Crystal & Space group & Functional & Lowest optical phonon at the zone centre (negative if imaginary) [cm⁻¹] \\
\hline
TiNb$_{10}$ & #12 & MACE-MPA-0 (machine-learned potential) & 106.5 \\
Y3Pd3Ag2 & P63/mcm & GGA-PBEsol & 33.51 \\